Simulation summary

We ran DFT-r2SCAN on the Cu-doped (21-31) twin boundary in hcp Ru (solute coverage 1.07 atoms/nm²) (remark: this method missed its lab check) and found that its E_seg at the most stable site (reference: most stable site in bulk Ru, negative = bound) is -0.70 eV.